Computed values

AbC BcA-stacked parallel CdCl2-on-ZrSe2 heterobilayer, atomic planes listed from the bottom, A/B/C for anions, layers strained to share one in-plane unit cell by optB86b-vdW (remark: not checked against measurements) -> valence band edge referenced to the upper vacuum level -5.716 eV, E_CBM w.r.t. the vacuum above the top surface -5.257 eV
reaction ZrCp2Cl2* + AlI3* → ZrCp2Cl* + AlClI3* on Al-terminated D023-ZrAl3(110) by harmonic transition-state theory on rev-vdW-DF2 (remark: this method missed its lab check on barriers; a lower minimum lies just before the saddle; only an estimate, as no saddle converged; further bonds break past the saddle) -> base-10 logarithm of the per-site forward rate constant in s⁻¹ at 200 °C and unit coverages 6.9, base-10 logarithm of the per-site forward rate constant in s⁻¹ at 300 °C and unit coverages 8.1, base-10 logarithm of the per-site forward rate constant in s⁻¹ at 400 °C and unit coverages 8.9
short-circuited Pt(111)/Hf0.5Zr0.5O2(111)/Pt(111) capacitor with the film in the ferroelectric Pca2_1 phase, 8 cation planes in the ordered alloy film, lattice mismatch taken up by straining the fcc platinum, sharp-interface monodomain model, polarization relative to the cubic fluorite parent by PBEsol on r2SCAN+rVV10 geometries (remark: not checked against measurements; an electrode reconstructed) -> normal component of the electric field within the film (negative if directed against the polarisation) -0.1 MV/cm
AlN(0001) with 75% of the surface Al atoms terminated by NH2 and 25% by NH3, after adsorption of 6.0 HCl/nm², in-plane supercell area: 1.00 nm2 by RPBE//r2SCAN+rVV10 (remark: the polar slab has an unscreened field) -> vacuum level shift relative to the unmodified surface, referenced to the electrostatic potential deep in the slab 1.49 eV
amorphous indium gallium zinc oxide with an atomic ratio of In:Ga:Zn = 2:1:3, O atom (bonded to 2 In and 1 Ga at 1.89 to 2.30 Å), quenched structure 3, no defects by LAK on r2SCAN geometries (remark: such values missed their lab check; a learned potential made the glass) -> ¹⁷O NMR quadrupolar coupling parameter C_Q 4.65 MHz
Si(111) with an on-top H monolayer (one per top Si) plus an additional 0.9 HCl per nm², recoil ejection of H from the surface, outermost H coordinated to 1 Si of the surface, kicked straight out along the normal, lateral cell area 1.15 nm², 0 K by DFT (r2SCAN) -> d(H–Si) for the bond to the surface before the kick 1.50 Å, q_Bader of the kicked H (before the kick) -0.61 e
hexagonal TaSi2 (P6_222), isolated [0001] nanowire with a diameter of 0.47 nm, made, longitudinal transport at 300 K, one 8-atom Ta3Si5 unit per period by RPBE on rescaled r2SCAN geometries (remark: not checked against measurements; very sensitive to the Fermi level) -> ballistic conductance Gb 1.91 G₀, ballistic conductance per unit cross-sectional area 0.823 ×10¹⁵ S/m², per-area ballistic conductance ratio (G/A)/(G/A)_bulk 2.47, ratio of electrical conductivity to that of the bulk for a common constant relaxation time 1.63
amorphous gallium zinc oxide with an atomic Ga:Zn ratio of 2:1, 13 non-hydroxyl O atoms (those within 4 Å of the defect) at interstitial H (charge +1; as a hydroxyl; nearest metals Ga at 2.2 Å, Ga at 2.4 Å, Ga at 2.6 Å, Ga at 3.1 Å and Zn at 3.3 Å) by DFT (r2SCAN) (remark: not checked against measurements; a learned potential made the glass; without the cell's charged background, about 0.2 eV higher per unit of positive charge) -> average initial-state O 1s BE shift vs. the same atoms in the defect-free cell -0.05 eV
Ru (P6_3/mmc), ordered alloy with Pt substituting for 1 of 16 Ru atoms, charge-neutral Ru15Pt cell with P-6m2 symmetry, under [0001] uniaxial tensile stress, remaining stresses zero by DFT (r2SCAN) -> lateral strain normal to both the tensile axis and [2-1-10] at 1% elongation -0.2 %, lateral strain normal to both the tensile axis and [2-1-10] at 2.5% elongation -0.5 %, lateral strain normal to both the tensile axis and [2-1-10] at 5% elongation -1.0 %, lateral strain normal to both the tensile axis and [2-1-10] at 7.5% elongation -1.4 %, lateral strain normal to both the tensile axis and [2-1-10] at 8.8% elongation -1.6 %, lateral strain normal to both the tensile axis and [2-1-10] at 10% elongation -1.8 %
reaction 12 HfCpCl3(g) + SiCl4(g) → Hf2Si(s) + 10 HfCl4(g) + 30 C2H2(g) by rev-vdW-DF2 (remark: this method missed its lab check, putting depositions too far uphill) -> reaction energy (electronic) 75.12 eV, reaction free energy at 200 °C with each gas at 1 bar 50.62 eV, reaction free energy at 300 °C with each gas at 1 bar 46.13 eV, reaction free energy at 400 °C with each gas at 1 bar 41.62 eV
CoSi2(110) slab, Co/Si-terminated, with adsorbed atomic F by rev-vdW-DF2 (remark: this method missed its lab check) -> binding energy to the surface (negative if bound) -5.08 eV, formation energy referenced to gas-phase HF and H2 -1.18 eV
Si-N cleavage reaction in the SiN_x wet etch by aqueous H3PO4 (model cluster Si(NH2)3-NH2), 1 M etchant, 4 more waters treated explicitly, associative channel by ωB97M-V/C-PCM//B3LYP-D4 (remark: this method missed its lab check) -> G(reactant complex) − G(separated reactants) at 25 °C -1.6 kJ mol⁻¹, ΔG_TS1 relative to the sum of the isolated reactants (Si–O bond making, T = 25 °C) 26.8 kJ mol⁻¹, ΔG of the first intermediate (adduct) vs. separated reactants at 25 °C -3.7 kJ mol⁻¹, free energy of the second transition state (3 hydrogen transfers) with respect to the isolated reactants at 25 °C -1.2 kJ mol⁻¹, second-intermediate free energy referenced to the free reactants (adduct, 25 °C) -63.7 kJ mol⁻¹, G_rel of the 3rd intermediate (adduct, T = 25 °C, zero at isolated reactants) -46.1 kJ mol⁻¹
B1 MgO, point defect Cr(Mg), charge +1, spin 3/2, about Oh symmetry, nucleus: Mg with 6 O at 2.08 to 2.12 Å, 2.99 Å from the atom with the most spin, mean of 12 alike by hybrid DFT (HSE06) (remark: the isotropic part lacks core polarization) -> isotropic hyperfine constant a(²⁵Mg) -0.34 MHz, anisotropic ²⁵Mg hyperfine coupling constant b (A∥ = a + 2b) -0.18 MHz
vacant O site in amorphous In–Ga oxide (In:Ga = 3:1), number of atoms: 180, sample index: 6, Fermi level: CBM, reference: ½O2 by hybrid DFT (HSE06) (remark: a learned potential made the glass; not checked against measurements; corrected for the glass's own relaxation) -> ΔEf(min) + ΔEm(long-range) for charge state +2 2.68 eV
(2×1)-reconstructed Ge(100) surface with each dimer atom capped by a single H, etch step (*Ge)2GeI2 → the surface without it + GeI2(g) (GeI2 leaving; once the site has reacted with 1 HI), lateral cell size: 1.28 nm² by r2SCAN+rVV10 (remark: this method missed its lab check on desorption) -> net energy change of the reaction ending in isolated products 2.38 eV, desorption energy of the gas-phase product 0.78 eV
amorphous In-Ga-Zn oxide (In:Ga:Zn = 2:1:1), O atom (bonded to 2 In and 1 Ga; 2.97 Å from the defect) at an O vacancy (charge 0; the missing O was bonded to 1 In and 2 Ga; nearest metals In at 1.6 Å, Ga at 1.7 Å, Ga at 2.2 Å, Zn at 3.4 Å and Zn at 3.5 Å) by HSE06 on r2SCAN geometries (remark: such values missed their lab check; a learned potential made the glass) -> ¹⁷O NMR quadrupolar coupling parameter C_Q 5.21 MHz
amorphous In-Ga-Zn oxide (In:Ga:Zn = 10:1:1), Zn atom (bonded to 4 O; to 5 O without the defect; 2.50 Å from the defect) at an O vacancy (charge +2; the missing O was bonded to 2 In and 2 Zn; nearest metals Zn at 2.2 Å, In at 2.3 Å, In at 2.5 Å, Zn at 2.5 Å and In at 3.4 Å) by HSE06 on r2SCAN geometries (remark: such values missed their lab check; a learned potential made the glass) -> ⁶⁷Zn NMR quadrupolar coupling parameter C_Q 50.0 MHz
CHCHCHCHCHCH_ads on rhodium (100) by RPBE//rev-vdW-DF2 (remark: the same calculation in rev-vdW-DF2 missed its lab check) -> formation energy referenced to gas-phase CH4 and H2 6.64 eV
a-HfF4, ligand transfer F* + SnCl4 → Cl* + SnFCl3, which hands Cl to a top Hf atom (originally bonded to 6 F), in-plane supercell area: 1.39 nm2 by RPBE//r2SCAN+rVV10 (remark: r2SCAN+rVV10 missed its lab check on barriers; a higher saddle may lie on the way; a lower path may exist; one site of one small amorphous model) -> reaction barrier with respect to the adsorbed reactant 0.04 eV, energy of the TS referenced to the separated reactants 0.74 eV, reverse activation energy from the adsorbed products -0.04 eV, highest overall barrier between any state and a later state, with the desorption step counted 0.78 eV
reaction Al(CH3CH(CH2)CH3)3Cl* → Al(CH3CH(CH2)CH3)2Cl* + CH3CH(CH2)CH3* on Al/Cu-terminated η2-CuAl(001) (axes b < c < a) by rev-vdW-DF2 -> TS Al···C distance (bond cleavage) 2.29 Å, absolute value of the transition-state imaginary frequency, frozen slab 376 cm⁻¹, net Bader charge of the adsorbate at the transition state -0.93 e, zero-point vibrational energy correction to the forward reaction barrier -0.01 eV
rutile TiO2 (P42/mnm), Tc on Ti's site, charge +1, spin 1, about C2 symmetry, nucleus: Tc with 6 O at 1.85 to 2.04 Å, part of the defect and with the most spin by DD-PBE0 on HSE06 geometries (remark: transition-metal guests' couplings missed their lab check; the orbital term is left out, and may be large) -> ⁹⁹Tc Fermi contact coupling -304 MHz, ⁹⁹Tc dipolar hyperfine constant b (A∥ = a + 2b) 63.1 MHz
o-HfO2 (Pca2_1), point defect Y(Hf), charge 0, spin 1/2, about C1 symmetry, nucleus: Y with 7 O at 2.15 to 2.43 Å, part of the defect, 4.67 Å from the atom with the most spin by DD-PBE0 on HSE06 geometries (remark: a lower, rearranged state exists; the defect's images may have set the spin's place; the electron may be partly the host's own; the isotropic part lacks core polarization) -> isotropic part of the ⁸⁹Y hyperfine tensor -2.57 MHz, anisotropic ⁸⁹Y hyperfine parameter b (A∥ = a + 2b) -1.67 MHz
rhombohedral Bi3SbTe6 (R-3m), point defect Mg(i), chemically ordered alloy by HSE06 + a hydrogenic model with r2SCAN's band mass (remark: a lower state may be missing; spin-orbit coupling matters here, and is left out; this method missed its lab check) -> charge-state transition level (+2/+1) referenced to the VBM 0.72 eV, charge-state transition level (+2/+1) under the CBM 0.00 eV, charge-state transition level (+1/0) referenced to the VBM 0.72 eV, charge-state transition level (+1/0) under the CBM 0.00 eV
the gas-phase oxygen transfer Ru(cymene) + N2O → RuO(cymene) + N2, cymene: p-cymene by transition-state theory with Eckart tunneling on PBE0-D3(BJ)//ωB97X-D3(BJ) (ωB97X-V for some structures) (remark: the same calculation in ωB97M-V missed its lab check on rates; needs a change of spin, so may be far slower; overstated, as the saddle lies below the reactants; a far lower saddle may exist) -> log10 of the triplet-channel high-pressure limiting rate coefficient in cm³ molecule⁻¹ s⁻¹ at 100 °C -10.9, log10 of the triplet-channel high-pressure limiting rate coefficient in cm³ molecule⁻¹ s⁻¹ at 200 °C -11.7, log10 of the triplet-channel high-pressure limiting rate coefficient in cm³ molecule⁻¹ s⁻¹ at 300 °C -12.2, log10 of the triplet-channel high-pressure limiting rate coefficient in cm³ molecule⁻¹ s⁻¹ at 400 °C -12.5
4H-SiC (P6_3mc), point defect Be(C), 4H polytype, charge +1, spin 3/2, on the quasi-cubic site of C, about C3v symmetry, nucleus: Si with 3 C at 1.85 Å and 1 Be at 2.11 Å, 2.11 Å from the atom with the most spin by r2SCAN on HSE06 geometries (remark: this charge is never the stable one) -> Voronoi atomic spin population ρ 0.219 electrons
reaction Ni(CH2CHCH2)(Cp)* + H* → Ni(CH2CHCH2)* + CpH* on Si-terminated NiSi2(111) precovered with 5.2 H per nm², periodic surface cell of 1.15 square nanometres by r2SCAN+rVV10//rev-vdW-DF2 (remark: the same calculation in rev-vdW-DF2 missed its lab check on clean surfaces' barriers; the barrier may be too high, as the path starts above the reactants' lowest state; the barrier may be too low, as DFT didn't follow the whole path; a lower path may have been missed; DFT didn't follow the whole path) -> activation energy Ea (reference: reactants adsorbed separately) 1.42 eV
Co(tmeda)Cl2 adsorbed on Co/Si-terminated CoSi(100) precovered with 10.2 H per nm², 1.56 nm² cell, tmeda: tetramethylethylenediamine by RPBE//rev-vdW-DF2 (remark: the same calculation in rev-vdW-DF2 missed its lab check on clean surfaces) -> binding energy to the surface (negative if bound) 1.46 eV, shift in adsorption energy vs. the clean surface (positive if weaker) 2.60 eV
Zn diffusion along the Σ5 (001) twist grain boundary in fcc Cu by DFT (PBEsol) (remark: the same calculation in r2SCAN missed its lab check) -> activation energy for migration of the Zn–vacancy pair on Cu sites along [310] 0.35 eV, activation energy for migration of the Zn–vacancy pair on Cu sites along [-130] 0.34 eV, Zn interstitial/interstitialcy migration energy, [310] direction 0.34 eV, Zn interstitial/interstitialcy migration energy, [-130] direction 0.34 eV
bare θ-TaN(0001), ending in Ta, ordered monolayer of the thiol C10H5F17S (R-SH → RS* + ½ H2, R = 1H,1H,2H,2H-perfluorodecyl), 3.84 molecules per nm², 2 per cell by r2SCAN+rVV10 on rev-vdW-DF2 geometries (remark: not checked against measurements) -> Φ_bare 5.24 eV
bare InP(110), etch step CH3Cl(g) → CH3 (on 1 P) + Cl (on 1 In) (CH3Cl breaking its C-Cl bond), 1.47 nm² cell by transition-state theory on r2SCAN+rVV10 (remark: not checked against measurements) -> log10 r (r in s⁻¹ per free site) from the gas phase at 1 Torr, 25 °C 2.0, log10 r (r in s⁻¹ per free site) from the gas phase at 1 Torr, 250 °C 2.0, log10 r (r in s⁻¹ per free site) from the gas phase at 1 Torr, 600 °C 2.2, log10 k (k in s⁻¹) at 25 °C, starting from the adsorbed state 3.4, log10 k (k in s⁻¹) at 250 °C, starting from the adsorbed state 7.2, log10 k (k in s⁻¹) at 600 °C, starting from the adsorbed state 9.2
clean AlSb(110) surface, reaction P2(g) → P2* (adsorption of a growth species), 1.61 nm² simulation cell by ωB97M-V//r2SCAN+rVV10 (remark: not checked against measurements; includes a rearrangement of the surface) -> adsorption energy E_ads (negative if bound) -0.84 eV
baddeleyite (ZrO2), F(i)–Al(Zr) center, charge -1, spin 1/2, about C1 symmetry, nucleus: O with 3 Zr at 2.05 to 2.11 Å, 4.6 Å from the atom with the most spin by r2SCAN on HSE06 geometries (remark: this charge is never the stable one) -> oxygen-17 quadrupole coupling constant (QCC) -0.67 MHz, Voronoi atomic spin population ρ 0.022 electrons